{"formula": "am-InGaZnO4", "case": "In atom (neighbours O at 2.09, 2.11, 2.11, 2.20 and 2.39 Å; nearest metal Zn at 3.28 Å; 2.47 Å from the defect) at an O vacancy holding one H (charge 0; as H on metal; the missing O was bonded to 3 In and 1 Ga; nearest metals Ga at 1.7 Å, In at 2.0 Å, In at 2.3 Å, In at 2.5 Å and Ga at 3.4 Å)", "xc": "DFT-r2SCAN", "remark": "a learned potential made the glass; this form is never the stable one in HSE06", "s contribution to the local spin moment in the PAW sphere [electrons]": 0.006, "atomic p spin population (PAW sphere) [electrons]": 0.002, "d-orbital spin population in the atom's PAW sphere [electrons]": 0.001}